{"formula": "OH-terminated α-cristobalite SiO₂(101) with 4.9 OH nm⁻² as single silanols", "case": "reaction O-SnMe3* + NH3 → O-SnMe2(NH2)* + CH4 (co-reactant's ligand exchange; following O-H* + SnMe4 → O-SnMe3* + CH4; the grafted Sn is bonded to one O of the surface), computational cell spanning 1.63 nm^2", "xc": "transition-state theory on HSE06-D3(BJ)//r²SCAN+rVV10 with a ωB97M-V cluster correction", "remark": "r2SCAN+rVV10 missed its lab check on barriers; a higher saddle may lie on the way", "log10 k for the surface reaction of the adsorbed reactant (k in s⁻¹, 300 °C)": -3.3, "log10 k for the surface reaction of the adsorbed reactant (k in s⁻¹, 400 °C)": -1.1}